Computed values

gaseous As(NEt2)2(OH), name: bis(diethylamino)(hydroxy)arsine by binary-encounter-Bethe (BEB) theory on G0W0 levels//ωB97X-D3(BJ) (remark: not checked against measurements) -> electron energy at the peak of the ionisation cross section 74 eV
MeOH adsorbed on bare Ge(111), with adatoms and rest atoms (2×2), coverage 0.60 per nm², intact by r2SCAN+rVV10 -> nearest nonbonded approach of adsorbate O to surface Ge 2.62 angstrom, largest change in oxygen-hydrogen bond length on adsorption 0.013 angstrom, largest change in carbon-oxygen bond length on adsorption 0.008 angstrom, largest change in carbon-hydrogen bond length on adsorption -0.003 angstrom
near-interface C_O plus H in an a-HfO$_{2}$/a-In$_{3}$GaZn$_{2}$O$_{8}$ stack, 0.5 Å into the amorphous In3GaZn2O8 from interface 1 by r2SCAN (remark: one site in one model; one charge is only metastable; the glass itself may hold the carrier; the passivant doesn't stay bonded at the defect; the defect moves or rebonds away from this site; includes a wider rearrangement of the stack; the same calculation in HSE06 missed its lab check) -> +7/+5 CTL referenced to the VBM of amorphous In$_{3}$GaZn$_{2}$O$_{8}$ 1.82 eV, +7/+3 CTL referenced to the VBM of amorphous In$_{3}$GaZn$_{2}$O$_{8}$ 1.53 eV
polar orthorhombic Hf$_{0.5}$Zr$_{0.5}$O$_{2}$ (space group Pca2_1) with 12.5% of the cations replaced by La and 6.25% by Mo, stress-free, one quasi-random Hf13Zr13La4Mo2O64 cell, single domain, axis 1 the long one and 3 along the polarization as counted from fluorite by HSE06 (remark: not checked against measurements; the polar phase is strongly distorted) -> elastic stiffness coefficient c11 (Voigt notation) 106 GPa, elastic stiffness coefficient c22 (Voigt notation) 316 GPa, elastic stiffness coefficient c33 (Voigt notation) 289 GPa, elastic stiffness coefficient c23 (Voigt notation) 108 GPa, elastic stiffness coefficient c13 (Voigt notation) 8 GPa, elastic stiffness coefficient c12 (Voigt notation) 76 GPa
zinc oxide ZnO, Na$_\text{Zn}$-Ag$_\text{Zn}$ complex, charge 0, spin 1, about Cs symmetry, nucleus: O with 3 Zn at 1.96 to 1.97 Å and 1 Ag at 2.13 Å, 2.13 Å from the atom with the most spin by r2SCAN on HSE06 geometries -> ¹⁷O quadrupolar coupling constant C$_{Q}$ 1.99 MHz, site spin magnetisation (Voronoi-cell integration) 0.102 electrons
α-In$_{2}$Se$_{3}$-type monolayer of GaInSe$_{2}$Te with Se-Ga-Te-In-Se stacking from the bottom, the polar form is the one with its fourfold metal below, uniform polarization reversal at fixed lattice, starting with the fourfold metal below and sixfold above, s is the path length over all atoms by r2SCAN+rVV10 (remark: not checked against measurements; rough, as the gap is nearly or fully closed) -> central-anion displacement above the metal mid-height at s = 2.45 Å -0.12 angstrom, central-anion displacement above the metal mid-height at s = 2.75 Å -0.20 angstrom, central-anion displacement above the metal mid-height at s = 3.14 Å -0.29 angstrom, central-anion displacement above the metal mid-height at s = 3.49 Å -0.36 angstrom, central-anion displacement above the metal mid-height at s = 3.87 Å -0.44 angstrom, central-anion displacement above the metal mid-height at s = 4.23 Å -0.48 angstrom
single Sn atom adsorbed at an A-type, square-microfaceted step of Pt(111) by RPBE (remark: the same calculation in r2SCAN+rVV10 missed its lab check on metal adatoms) -> adsorption energy of the adatom attached to the step from the lower terrace, free-atom reference (negative = bound) -4.997 eV
amorphous oxide with a metal composition of In:Ga:Zn = 5:1:3, In atom (with a share of the trapped electrons; neighbours O at 2.12, 2.14 and 2.16 Å; nearest metal Zn at 2.54 Å; 2.86 Å from the defect) at interstitial H (charge -1; as a hydroxyl; nearest metals Zn at 2.3 Å, In at 2.6 Å, Ga at 2.8 Å, In at 2.9 Å and Zn at 3.0 Å) by LAK ΔSCF on r2SCAN geometries (remark: not checked against measurements; a learned potential made the glass; it may ionize in a larger cell; metals trap two of the electrons, and in HSE06 such forms are almost never as stable as charge +1; without the cell's charged background, about 0.2 eV higher per unit of positive charge) -> E$_{B}$(In 3d) − ⟨E$_{B}$(In 3d, defect-free film)⟩ -0.53 eV
Si on N's site with added H near the interface of Si3N4 on the polar faces of GaN, 3.9 Å into the GaN from interface 1, the Ga face, (0001), of GaN against Si3N4 by r2SCAN (remark: one site in one model; includes a wider rearrangement of the stack; its depth differs with its charge; not checked against measurements) -> E$_{b}$(H) at constant q = +3 (vs. free H atom, E$_{b}$ > 0 means bound) 1.54 eV, E$_{b}$(H) at constant q = +2 (vs. free H atom, E$_{b}$ > 0 means bound) 2.09 eV, E$_{b}$(H) at constant q = +1 (vs. free H atom, E$_{b}$ > 0 means bound) 2.41 eV, E$_{b}$(H) at constant q = 0 (vs. free H atom, E$_{b}$ > 0 means bound) 2.31 eV, binding energy with respect to free atomic hydrogen (positive if favorable) for a Fermi level at the GaN valence band edge 2.35 eV, binding energy with respect to free atomic hydrogen for a mid-gap Fermi level in GaN (positive means favourable) 1.60 eV
corundum (Al$_{2}$O$_{3}$), V$_\text{Al}$-C$_\text{Al}$ complex, charge +2, spin 2, about C1 symmetry, nucleus: C with 3 O at 1.28 to 1.29 Å, part of the defect, 6.86 Å from the atom with the most spin by HSE06 (remark: the ground state is unsure) -> isotropic ¹³C hyperfine coupling constant 0.01 MHz, anisotropic ¹³C HFC A$_{aniso}$ (A∥ = A$_{iso}$ + 2A_aniso) 0.23 MHz, site spin magnetisation (Voronoi-cell integration) 0.000 electrons
baddeleyite-type HfO$_{2}$, N$_\text{O}$-N$_\text{O}$ complex, on the O site with 4 Hf neighbours at a mean 2.20 Å and the O site with 4 Hf neighbours at a mean 2.20 Å, net spin 0 μB at charge 0 and 1 μB at charge -1, in a metastable form at charge 0 by r2SCAN (remark: one charge is never the lowest (negative U); a lower electronic state was found; such values missed their lab check) -> energy released on relaxing charge state 0 from the equilibrium geometry of charge state -1 to its own 1.81 eV, Huang-Rhys parameter for charge state 0, from the relaxed geometry of charge state -1 43, effective phonon energy ħΩ in charge state 0, along the 0/-1 configuration coordinate 39 meV, energy released on relaxing charge state -1 from the equilibrium geometry of charge state 0 to its own 3.01 eV, Huang-Rhys parameter for charge state -1, from the relaxed geometry of charge state 0 92, effective phonon energy ħΩ in charge state -1, along the 0/-1 configuration coordinate 31 meV
intermetallic Al$_{3}$Hf (I4/mmm), isolated [100] nanowire with a diameter of 0.81 nm, made, D022 structure, 12 atoms per repeat, as Al9Hf3, 300 K, current along the wire by PBEsol on rescaled r2SCAN geometries (remark: not checked against measurements; functionals differ widely on its moments) -> conductance in the ballistic limit 5.19 G₀, ballistic conductance normalised to cross-sectional area 0.774 ×10¹⁵ S/m², ratio of ballistic conductance per cross-sectional area to that of the bulk 1.49, conductivity ratio σ/σ$_{bulk}$ assuming equal, constant relaxation times 0.952
wurtzite Ga$_{0.67}$Sc$_{0.33}$N(0001) film sandwiched between N-terminated ZrN(111) electrodes under short-circuit conditions, 8 cation planes thick, ordered alloy with zigzag chains of the rarer cation, rock-salt ZrN strained to fit the film, abrupt single-domain model by PBEsol on r2SCAN+rVV10 geometries (remark: the same calculation in HSE06 missed its lab check; an electrode reconstructed) -> electron Schottky barrier height with polarization pointing away from the interface 2.65 eV, conduction-band offset from the electrode Fermi level (P toward the interface) 1.25 eV, hole barrier height for polarization directed away from the interface 0.32 eV, hole barrier height for polarization directed toward the interface 1.72 eV
zinc-blende GaP (F-43m), Ga on P's site, charge -1, spin 1/2, about Cs symmetry, nucleus: P with 4 Ga at 2.35 to 2.37 Å, 3.97 Å from the atom with the most spin by HSE06 (remark: the isotropic part lacks core polarization) -> isotropic ³¹P hyperfine coupling constant 37.7 MHz, ³¹P dipolar HFC A$_{dip}$ (A∥ = A$_{iso}$ + 2A_dip) 12.0 MHz
bimolecular gas-phase abstraction step OH + SiCl(CH$_{3}$)$_{3}$ → H$_{2}$O + SiCl(CH$_{2}$)(CH$_{3}$)$_{2}$ by transition-state theory with Eckart tunneling on CCSD(T)//ωB97X-D3(BJ) (remark: this method's rates of abstraction were about tenfold off measurements) -> base-10 logarithm of the limiting high-pressure rate constant k$_{∞}$ in cm³ molecule⁻¹ s⁻¹ at 100 °C -13.4, base-10 logarithm of the limiting high-pressure rate constant k$_{∞}$ in cm³ molecule⁻¹ s⁻¹ at 200 °C -13.2, base-10 logarithm of the limiting high-pressure rate constant k$_{∞}$ in cm³ molecule⁻¹ s⁻¹ at 300 °C -13.1, base-10 logarithm of the limiting high-pressure rate constant k$_{∞}$ in cm³ molecule⁻¹ s⁻¹ at 400 °C -12.9
Ru(10$\bar{1}$0) with its terrace covered by 1.1 Br per nm², etch step *Ru + *Br → RuBr(g) (the Ru is an adatom, and takes Br from the terrace), 0.92 nm² cell by r2SCAN+rVV10 (remark: not checked against measurements; another form of the site takes a further ligand with no barrier; its electronic state is in doubt; r2SCAN+rVV10's magnetism here may be an artefact) -> barrier height 0.41 eV, E$_{TS}$ − E$_{products}$(ads) 0.54 eV
aqueous InCl$_{2}$(H$_{2}$O)-OIn(OH)$_{2}$(H$_{2}$O) + OH⁻ reaction (In–O cleavage, In$_{2}$O$_{3}$ cluster model), 3 further explicit waters, etchant at 1 mol/L, hydrolysis by PBE0-D3(BJ)/SMD//B3LYP-D4 (remark: this method missed its lab check; the metal has fewer neighbors than in many solids, so may react far more easily than its film; the metal may hold too few waters; ωB97M-V's barriers on metals are below measured ones; forms with a further bridge, which can be much lower, were left out) -> largest free energy barrier at 25 °C measured from the reactants or any preceding minimum 22.8 kJ mol⁻¹, log10 of the reaction rate per bond in 1/s from the Eyring equation at 25 °C with 1 M etchant 8.8
intermetallic RuAl (Pm$\bar{3}$m), Os diffusion by exchange with a vacancy, on Al's site, paired with a vacancy of Al, rich limits set by the pure elements or spontaneous vacancies, ignoring other compounds by optB86b-vdW on r2SCAN geometries (remark: the same calculation in r2SCAN missed its lab check; an upper bound; a lower path may be missing; the vacancy wasn't relaxed in its final electronic state; diffusion in real samples may be far faster) -> activation energy of diffusion with equilibrium vacancies, Ru-rich 5.97 eV, activation energy of diffusion with equilibrium vacancies, Al-rich 7.23 eV
adsorbed Ni(CH$_{2}$CHCH) on Ni–Si-terminated NiSi(010) (lattice constants ordered b < a < c) by r2SCAN+rVV10//rev-vdW-DF2 (remark: the same calculation in rev-vdW-DF2 missed its lab check) -> reaction energy of formation from solid nickel, gaseous CH$_{4}$ and gaseous H$_{2}$ 1.95 eV
SiCl4 adsorbed on Ru/Si-terminated CsCl-type RuSi(110) precovered with 6.2 CO per nm², 0.97 nm² cell by rev-vdW-DF2 (remark: this method missed its lab check on clean surfaces) -> E$_{ads}$ (negative if bound) -0.44 eV, weakening of adsorption relative to the clean surface (positive if weaker) -0.02 eV
titanium aluminum nitride Ti$_{2}$AlN (P6$_{3}$/mmc), Y$_\text{Al}$ defect by optB86b-vdW on r2SCAN geometries (remark: not checked against measurements) -> solution energy of Y relative to bulk Y and bulk Al 2.03 eV
[Bi(C$_{2}$H$_{5}$O$_{7}$P$_{2}$)(H$_{2}$O)$_{4}$](aq) + H$_{2}$O ⇌ [Bi(C$_{2}$H$_{5}$O$_{7}$P$_{2}$)(OH)(H$_{2}$O)$_{4}$]⁻(aq) + H⁺(aq), ligand, in any protonation state: 1-hydroxyethane-1,1-diphosphonate by PBE0-D3(BJ)/SMD//B3LYP-D4 with 12 explicit outer waters (remark: the same calculation in ωB97M-V/SMD missed its lab check; the method's mean absolute error on like measurements is 2.2 log units) -> pKa value at 25 °C 6.0
amorphous As2Se3, one CH4 molecule by r2SCAN on r2SCAN+rVV10 geometries (remark: not checked against measurements; a learned potential made the glass) -> binding energy at the deepest site in the host (free gas as zero, negative if bound, median across 5 cells) 0.17 eV
tantalum nitride Ta$_{2}$N (P$\bar{3}$1m), Zr diffusion by exchange with a vacancy, on Ta's site, paired with a vacancy of Ta by r2SCAN (remark: not checked against measurements; activation energies built on it missed their lab check) -> barrier to migration parallel to the (001) plane 3.67 eV, upper bound on the migration barrier for three-dimensional diffusion 4.38 eV, highest transition-state energy among the impurity hops, referenced to the ground-state impurity–vacancy complex 3.12 eV
bare Rh(111), band of the umbrella of CH3 bonded to Al and Rh (one mode per cell) at the reacting site before the step Cl* + AlMe2* → AlMe2Cl (earlier: AlMe2Cl monomer dissociates at its bond to Cl), 1.0 nm² cell by r2SCAN+rVV10 (remark: such values missed their lab check in r2SCAN+rVV10) -> band position (harmonic approximation) 1201 cm⁻¹, harmonic frequency ω of the deuterated analog (D for H) 907 cm⁻¹
gas-phase ion-pair formation e⁻ + As(NH2)(NHtBu)2 → As(NHtBu)2⁺ + NH2⁻ + e⁻ by B2GP-PLYP-D3(BJ)//ωB97X-D3(BJ) (remark: not checked against measurements) -> thermodynamic energy threshold E$_{thr}$ at 0 K 7.72 eV
gaseous Cr(CO)4(PF3), name: tetracarbonyl(trifluorophosphine)chromium by ωB97M-V//ωB97X-D3(BJ) (remark: not checked against measurements) -> IP_vert 8.12 eV, vertical electron affinity 1.79 eV, AEA 2.15 eV, vertical detachment energy (VDE) of the anion 2.53 eV
MoCl$_{5}$ on Si-CH$_{3}$-terminated α-cristobalite SiO$_{2}$(101) (4.9 Si-CH$_{3}$ per nm²), coverage 0.61 per nm², intact by RPBE-D3//r2SCAN+rVV10 (remark: not checked against measurements; at best metastable, as a reacted form is lower in r2SCAN+rVV10) -> adsorption energy E$_{ads}$ (negative = exothermic) -0.45 eV
amorphous oxide with a metal composition of In:Ga:Zn = 3:2:1, O atom (bonded to 2 In and 2 Ga; 3.39 Å from the defect) at an O vacancy holding one H (charge +1; as H on metal; the missing O was bonded to 2 In, 1 Ga and 1 Zn; nearest metals Ga at 1.9 Å, Zn at 2.1 Å, In at 2.3 Å, In at 2.7 Å and In at 3.2 Å) by LAK on r2SCAN geometries (remark: such values missed their lab check; a learned potential made the glass) -> ¹⁷O quadrupolar coupling constant C_Q 2.63 MHz
β-Si$_{3}$N$_{4}$(0001), surface coverage 6.0 NH$_{2}$ nm⁻² and 6.0 NH nm⁻², reaction N-H* + Ni(iPr-amd)2 → N-Ni(iPr-amd)* + HiPr-amd (first ligand exchange; iPr-amd = N,N'-diisopropylacetamidinato), 1.50 nm² cell by r2SCAN+rVV10 (remark: this method missed its lab check on barriers; a higher saddle may lie on the way; a spin crossing wasn't calculated) -> activation energy with respect to the adsorbed reactant 0.66 eV, E$_{TS}$ relative to separated reactants -0.41 eV, barrier for the back reaction of the adsorbed products 0.10 eV
amorphous InZnO_x (In/Zn = 1/2), Zn atom (bonded to 4 O; 2.41 Å from the defect) at interstitial H (charge +1; as a hydroxyl; nearest metals Zn at 2.3 Å, Zn at 2.4 Å, In at 2.5 Å, Zn at 2.5 Å and Zn at 2.6 Å) by r2SCAN (remark: not checked against measurements; a learned potential made the glass; without the cell's charged background, about 0.2 eV higher per unit of positive charge; with the core hole its sign may differ) -> initial-state Zn 1s binding energy relative to the average for zinc in the defect-free film -0.19 eV, initial-state chemical shift of the Zn 1s XPS binding energy from the same atom's defect-free value 0.14 eV
otherwise H-terminated Si(001)-(2×1) with rebonded SB steps, reaction B2H6(g) → BH3* + BH3(g) (dissociative adsorption) at two neighbouring rebonded atoms at a step's foot (bare Si and bare Si), 4.73 nm² cell by ωB97M-V//r2SCAN+rVV10 (remark: not checked against measurements; other bonds change too) -> energy of the separated products relative to the separated reactants -0.73 eV